Relaxed structures from a DFT study of Se on Ir's site at the coherent twin boundary on (111) in Ir (Fm-3m)

They can include metastable forms and reference structures, such as a clean host or a free molecule. Learned potentials proposed many of the starting structures, and made any amorphous part.

A guest at one site (Ir191Se), relaxed in r2SCAN:
192
Lattice="8.1569 -4.7094 0 0 9.4187 0 0 0 35.5277" pbc="T T T"
Ir 4.082 -2.357 -0.001
Ir 6.789 -2.329 0.008
Ir 2.745 -0.005 0.008
Ir 6.78 2.335 0.008
Ir 1.368 2.38 0.008
Ir 4.075 2.352 -0.001
Ir 0 4.714 -0.001
Ir 5.412 4.704 0.008
Ir 1.377 7.044 0.008
Ir 5.457 -3.151 2.214
Ir 4.079 -0.785 2.223
Ir 6.797 -0.784 2.223
Ir 2.7 1.559 2.214
Ir 5.437 1.569 2.223
Ir 1.36 3.925 2.223
Ir 4.078 3.924 2.223
Ir 0 6.301 2.214
Ir 2.719 6.279 2.223
Ir 1.372 -0.792 2.258
Ir 0 1.584 2.258
Ir 6.785 3.917 2.258
Ir 6.797 -3.924 4.45
Ir 5.441 -1.57 4.444
Ir 1.359 0.785 4.45
Ir 4.076 0.782 4.444
Ir 6.796 0.788 4.444
Ir 2.715 3.139 4.444
Ir 1.361 5.497 4.444
Ir 4.081 5.491 4.444
Ir 0 7.849 4.45
Ir 2.728 -1.575 4.462
Ir 0 3.15 4.462
Ir 5.429 3.134 4.462
Ir 4.076 -2.353 6.648
Ir 4.081 2.356 6.648
Ir 0 4.707 6.648
Ir 6.797 -2.356 6.66
Ir 0 0 6.655
Ir 2.718 0.001 6.66
Ir 5.438 0 6.656
Ir 1.36 2.353 6.66
Ir 6.799 2.355 6.66
Ir 2.719 4.709 6.656
Ir 5.439 4.711 6.66
Ir 1.358 7.064 6.66
Ir 5.438 -3.14 8.883
Ir 1.359 -0.785 8.884
Ir 4.079 -0.786 8.884
Ir 6.798 -0.784 8.884
Ir 0 1.57 8.884
Ir 2.719 1.57 8.883
Ir 5.437 1.57 8.884
Ir 1.359 3.926 8.884
Ir 4.078 3.924 8.884
Ir 6.797 3.924 8.884
Ir 0 6.28 8.883
Ir 2.72 6.279 8.884
Ir 4.079 -2.355 11.111
Ir 6.798 -2.354 11.113
Ir 0 0 11.112
Ir 2.719 -0.001 11.113
Ir 5.438 0 11.11
Ir 1.359 2.355 11.113
Ir 4.078 2.355 11.111
Ir 6.796 2.355 11.113
Ir 0 4.71 11.111
Ir 2.719 4.709 11.11
Ir 5.438 4.708 11.113
Ir 1.36 7.064 11.113
Ir 6.797 -3.925 13.319
Ir 2.719 -1.57 13.32
Ir 5.437 -1.57 13.319
Ir 1.359 0.785 13.319
Ir 4.079 0.785 13.319
Ir 6.797 0.784 13.319
Ir 0 3.14 13.32
Ir 2.72 3.14 13.319
Ir 5.437 3.139 13.32
Ir 1.359 5.494 13.319
Ir 4.078 5.495 13.319
Ir 0 7.849 13.319
Ir 5.438 -3.14 15.541
Ir 1.36 -0.785 15.541
Ir 4.078 -0.785 15.541
Ir 6.798 -0.785 15.541
Ir 0 1.57 15.541
Ir 2.719 1.57 15.541
Ir 5.438 1.57 15.541
Ir 1.359 3.925 15.541
Ir 4.079 3.924 15.541
Ir 6.797 3.924 15.541
Ir 0 6.28 15.541
Ir 2.719 6.279 15.541
Ir 4.078 -2.355 17.759
Ir 6.797 -2.355 17.76
Ir 0 0 17.759
Ir 2.719 0 17.76
Ir 5.438 0 17.76
Ir 1.36 2.355 17.76
Ir 4.079 2.355 17.759
Ir 6.797 2.354 17.76
Ir 0 4.709 17.759
Ir 2.719 4.709 17.76
Ir 5.438 4.709 17.76
Ir 1.359 7.064 17.76
Ir 6.797 -3.925 19.979
Ir 2.719 -1.57 19.978
Ir 5.438 -1.57 19.978
Ir 1.359 0.785 19.979
Ir 4.078 0.785 19.978
Ir 6.798 0.785 19.978
Ir 0 3.139 19.978
Ir 2.719 3.139 19.978
Ir 5.438 3.14 19.978
Ir 1.359 5.494 19.978
Ir 4.079 5.495 19.978
Ir 0 7.849 19.979
Ir 5.438 -3.139 22.199
Ir 1.359 -0.785 22.201
Ir 4.079 -0.785 22.201
Ir 6.797 -0.784 22.201
Ir 0 1.57 22.201
Ir 2.719 1.57 22.199
Ir 5.437 1.57 22.201
Ir 1.359 3.925 22.201
Ir 4.078 3.924 22.201
Ir 6.798 3.925 22.201
Ir 0 6.279 22.199
Ir 2.719 6.279 22.201
Ir 4.079 -2.355 24.407
Ir 6.797 -2.355 24.407
Ir 0 0 24.408
Ir 2.719 0 24.407
Ir 5.438 0 24.408
Ir 1.36 2.355 24.407
Ir 4.078 2.355 24.407
Ir 6.798 2.354 24.407
Ir 0 4.71 24.407
Ir 2.719 4.709 24.408
Ir 5.438 4.71 24.407
Ir 1.359 7.064 24.407
Ir 6.798 -3.925 26.636
Ir 2.72 -1.57 26.637
Ir 5.437 -1.57 26.635
Ir 1.359 0.785 26.636
Ir 4.079 0.786 26.635
Ir 6.798 0.784 26.635
Ir 0 3.141 26.637
Ir 2.72 3.139 26.635
Ir 5.437 3.139 26.637
Ir 1.359 5.493 26.635
Ir 4.078 5.495 26.635
Ir 0 7.85 26.636
Ir 4.076 -2.354 28.865
Ir 6.799 -2.355 28.862
Ir 0 0 28.864
Ir 2.718 -0.001 28.862
Ir 5.438 0 28.863
Ir 1.358 2.354 28.862
Ir 4.08 2.356 28.865
Ir 6.797 2.356 28.862
Ir 0 4.707 28.865
Ir 2.719 4.709 28.863
Ir 5.439 4.708 28.862
Ir 1.36 7.065 28.862
Ir 5.426 -3.133 31.053
Ir 1.362 -0.786 31.068
Ir 4.077 -0.783 31.076
Ir 6.797 -0.787 31.076
Ir 0 1.572 31.068
Ir 2.731 1.577 31.053
Ir 5.44 1.57 31.076
Ir 1.36 3.922 31.076
Ir 4.08 3.926 31.076
Ir 6.795 3.923 31.068
Ir 0 6.265 31.053
Ir 2.717 6.28 31.076
Ir 6.769 -3.908 33.269
Ir 2.713 -1.566 33.313
Ir 5.436 -1.567 33.297
Ir 1.388 0.801 33.269
Ir 4.082 0.785 33.297
Ir 6.795 0.782 33.297
Ir 0 3.133 33.313
Ir 2.721 3.143 33.297
Ir 5.444 3.143 33.313
Ir 1.361 5.491 33.297
Ir 4.075 5.494 33.297
Ir 0 7.816 33.269
Se 0 0 35.284
Ir 5.438 0 35.523
Ir 2.719 4.709 35.523

A guest at one site (Ir191Se), relaxed in r2SCAN:
192
Lattice="8.1569 -4.7094 0 0 9.4187 0 0 0 35.5277" pbc="T T T"
Ir 5.438 -3.14 2.207
Ir 1.36 -0.783 2.209
Ir 4.078 -0.783 2.209
Ir 6.797 -0.785 2.211
Ir 0.002 1.569 2.209
Ir 2.719 1.57 2.211
Ir 5.436 1.569 2.209
Ir 1.361 3.923 2.209
Ir 4.077 3.923 2.209
Ir 6.798 3.925 2.211
Ir 0 6.279 2.207
Ir 2.719 6.278 2.211
Ir 6.8 -3.922 4.435
Ir 5.434 -1.569 4.435
Ir 8.144 -1.562 4.412
Ir 1.358 0.784 4.432
Ir 4.08 0.784 4.432
Ir 6.795 0.788 4.435
Ir 2.719 3.141 4.432
Ir 5.451 3.147 4.412
Ir 1.358 5.49 4.435
Ir 4.079 5.49 4.435
Ir 0.004 7.85 4.435
Ir 2.719 7.834 4.412
Ir 6.794 -2.354 6.64
Ir 2.719 -0.031 6.632
Ir 8.155 0.002 6.64
Ir 1.333 2.37 6.632
Ir 4.105 2.37 6.632
Ir 6.8 2.355 6.64
Ir 5.44 4.712 6.64
Ir 1.358 7.061 6.64
Ir 4.08 7.061 6.64
Ir 0.007 0.004 6.659
Ir 5.431 0.004 6.659
Ir 2.719 4.702 6.659
Se 2.719 1.57 8.65
Ir 5.438 -3.14 8.877
Ir 8.119 -3.144 8.889
Ir 4.101 -0.815 8.889
Ir 6.804 -0.789 8.881
Ir 5.476 1.566 8.889
Ir 6.791 3.921 8.881
Ir 1.344 3.959 8.889
Ir 4.094 3.959 8.889
Ir 0 6.279 8.877
Ir 2.719 6.286 8.881
Ir 1.337 8.603 8.889
Ir 6.797 -2.354 11.117
Ir 0.018 0.011 11.104
Ir 2.719 -0.013 11.129
Ir 5.419 0.011 11.104
Ir 8.156 0 11.117
Ir 1.349 2.361 11.129
Ir 4.089 2.361 11.129
Ir 6.798 2.356 11.117
Ir 2.719 4.688 11.104
Ir 5.439 4.709 11.117
Ir 1.36 7.063 11.117
Ir 4.078 7.063 11.117
Ir 6.8 -3.921 13.322
Ir 5.433 -1.569 13.322
Ir 8.147 -1.564 13.338
Ir 1.36 0.785 13.321
Ir 4.078 0.785 13.321
Ir 6.795 0.788 13.322
Ir 2.719 3.139 13.321
Ir 5.448 3.145 13.338
Ir 1.358 5.49 13.322
Ir 4.08 5.49 13.322
Ir 0.004 7.849 13.322
Ir 2.719 7.837 13.338
Ir 5.438 -3.14 15.549
Ir 1.36 -0.783 15.549
Ir 4.078 -0.783 15.549
Ir 6.801 -0.787 15.537
Ir 0.002 1.569 15.549
Ir 2.719 1.57 15.542
Ir 5.436 1.569 15.549
Ir 1.361 3.923 15.549
Ir 4.077 3.923 15.549
Ir 6.794 3.922 15.537
Ir 0 6.279 15.549
Ir 2.719 6.283 15.537
Ir 6.796 -2.354 17.766
Ir 2.719 0 17.765
Ir 5.439 -0.001 17.763
Ir 8.156 0.001 17.766
Ir 1.36 2.355 17.765
Ir 4.078 2.355 17.765
Ir 6.798 2.355 17.766
Ir 2.719 4.711 17.763
Ir 5.439 4.71 17.766
Ir 8.155 4.709 17.763
Ir 1.36 7.063 17.766
Ir 4.078 7.063 17.766
Ir 6.797 -3.924 19.983
Ir 2.719 -1.569 19.984
Ir 5.438 -1.57 19.983
Ir 1.361 0.786 19.986
Ir 4.077 0.786 19.986
Ir 6.797 0.785 19.983
Ir 0.001 3.139 19.984
Ir 2.719 3.138 19.986
Ir 5.437 3.139 19.984
Ir 1.359 5.494 19.983
Ir 4.079 5.494 19.983
Ir 0 7.849 19.983
Ir 5.438 -3.14 22.207
Ir 1.359 -0.785 22.206
Ir 4.079 -0.785 22.206
Ir 6.797 -0.785 22.204
Ir 0 1.57 22.206
Ir 2.719 1.57 22.206
Ir 5.438 1.57 22.206
Ir 1.359 3.925 22.206
Ir 4.079 3.925 22.206
Ir 6.798 3.925 22.204
Ir 0 6.279 22.207
Ir 2.719 6.279 22.204
Ir 4.078 -2.355 24.414
Ir 6.797 -2.354 24.414
Ir -0.001 0 24.414
Ir 2.719 0.001 24.413
Ir 5.439 0 24.414
Ir 1.36 2.354 24.413
Ir 4.078 2.354 24.413
Ir 6.797 2.355 24.414
Ir 0 4.709 24.414
Ir 2.719 4.71 24.414
Ir 5.438 4.709 24.414
Ir 1.36 7.064 24.414
Ir 6.797 -3.924 26.642
Ir 2.719 -1.569 26.642
Ir 5.438 -1.57 26.642
Ir 1.36 0.785 26.641
Ir 4.078 0.785 26.641
Ir 6.798 0.785 26.642
Ir 0 3.139 26.642
Ir 2.719 3.139 26.641
Ir 5.438 3.139 26.642
Ir 1.359 5.495 26.642
Ir 4.079 5.495 26.642
Ir 0 7.849 26.642
Ir 4.078 -2.355 28.87
Ir 6.797 -2.354 28.87
Ir 0 0 28.87
Ir 2.719 0 28.87
Ir 5.438 0 28.87
Ir 1.36 2.355 28.87
Ir 4.078 2.355 28.87
Ir 6.798 2.355 28.87
Ir 0 4.709 28.87
Ir 2.719 4.71 28.87
Ir 5.438 4.709 28.87
Ir 1.36 7.064 28.87
Ir 5.438 -3.14 31.077
Ir 1.359 -0.785 31.078
Ir 4.079 -0.785 31.078
Ir 6.797 -0.785 31.078
Ir 0 1.57 31.078
Ir 2.719 1.57 31.074
Ir 5.438 1.57 31.078
Ir 1.36 3.925 31.078
Ir 4.078 3.925 31.078
Ir 6.798 3.925 31.078
Ir 0 6.279 31.077
Ir 2.719 6.279 31.078
Ir 6.798 -3.924 33.299
Ir 2.719 -1.57 33.299
Ir 5.437 -1.57 33.299
Ir 1.361 0.786 33.299
Ir 4.077 0.786 33.299
Ir 6.797 0.785 33.299
Ir 0 3.14 33.299
Ir 2.719 3.138 33.299
Ir 5.438 3.14 33.299
Ir 1.359 5.494 33.299
Ir 4.079 5.494 33.299
Ir 0.001 7.849 33.299
Ir 4.079 -2.355 35.517
Ir 6.797 -2.354 35.517
Ir 2.719 0 35.518
Ir 5.44 -0.001 35.521
Ir 1.359 2.355 35.518
Ir 4.079 2.355 35.518
Ir 6.798 2.355 35.517
Ir -0.001 4.71 35.517
Ir 2.719 4.711 35.521
Ir 5.439 4.71 35.517
Ir 8.155 4.708 35.521
Ir 1.359 7.063 35.517
